| Crystal | Symmetry | Theory | Result | observed |
|---|---|---|---|---|
| monoclinic NaSbS2 | C2/c | DFT-r2SCAN | mass per unit volume 3.56 g/cm^3; E_hull (compound itself excluded from the hull) -55 meV atom⁻¹; cohesive energy per atom 3.19 eV per atom | NaSbS2 (β, NaCl type, high-temperature modification, Fm-3m): density = 3.6 g/cm³ (X-ray density) |
| cubic MgSc2Te4 | Fd-3m | r2SCAN+rVV10 | mass per unit volume 4.74 g/cm^3; E_hull (compound itself excluded from the hull) 8 meV atom⁻¹; cohesive energy per atom 4.21 eV per atom | - |
| orthorhombic Sc4ZnS2 | Cmcm | DFT-r2SCAN | mass per unit volume 3.75 g/cm^3; E_hull (compound itself excluded from the hull) 8 meV atom⁻¹; cohesive energy per atom 4.69 eV per atom; density of states at the Fermi energy 0.73 per eV per atom | - |
| Ca2LaTaO6 | P21 | DFT-r2SCAN | mass per unit volume 6.04 g/cm^3; E_hull (compound itself excluded from the hull) -16 meV atom⁻¹; cohesive energy per atom 6.76 eV per atom | - |